crystal	theory	remark	Cahill–Pohl κ_min at room temperature [W/(m K)]	Cahill–Pohl κ_min(T → ∞) [W/(m K)]	compressional wave velocity [km/s]	transverse elastic wave velocity [km/s]
amorphous Al35Hf24Si24Zr17 oxynitride with 9% N	r2SCAN+rVV10	a learned potential made the glass	1.1	1.2	5.70	3.01